Q: What does SevenNet-0 (machine-learned potential) give for the (010) surface of Sc2Zr2O7 [C2/m, monoclinic] (8.9 Å slab)?
A: The surface energy is 0.92 J m-2.